DFT results

At the r2SCAN+rVV10 level, NH2 adsorbed on OH-terminated Si(111), with one OH on each top Si atom (molecular adsorption, coverage 0.87 nm⁻²) (remark: an idealized termination) shows a deformation energy of the surface of 1.57 eV, a deformation energy of the adsorbate of 0.02 eV, an interaction energy of the deformed adsorbate and surface of -3.49 eV, a nonlocal dispersion term of the adsorption energy of -0.17 eV, a zero-point energy change on adsorption of 0.22 eV and a highest harmonic wavenumber of the adsorbate of 3449 cm-1. According to r2SCAN+rVV10, initially bare diamond(100), with symmetric dimers (2×1), after adsorbing 7.9 HF per nm² (in-plane supercell area: 1.01 nm2) (remark: r2SCAN+rVV10's magnetism here may be an artefact; this method missed its lab check on level shifts) has a shift of the vacuum level from the unmodified surface (against the potential deep in the slab) of -0.28 eV. At the r2SCAN on HSE06 geometries level, Cd on Si's site in alpha-quartz SiO2 in P3221 (charge +2, spin 2, about C2 symmetry, nucleus: O with 2 Si at 1.59 to 1.63 Å, 2.49 Å from the atom with the most spin, mean of 2 alike) (remark: a lower, rearranged state exists; the ground state is unsure) shows a quadrupole coupling eQVzz/h of ¹⁷O of -4.06 MHz and a net spin on the atom (in its Voronoi cell) of 0.088 electrons. According to ωB97M-V/SMD//B3LYP-D4 with 12 explicit outer waters, Mo(C2H6O7P2)(H2O)4⁺ (aq) (octahedral, quartet, ligand bound by 2 phosphoryl O, protonated at alcohol O and phosphoryl O ×2; ligand, in any protonation state: 1-hydroxyethane-1,1-diphosphonate) has a total intrinsic atomic orbital charge on the outer waters of 0.54 e.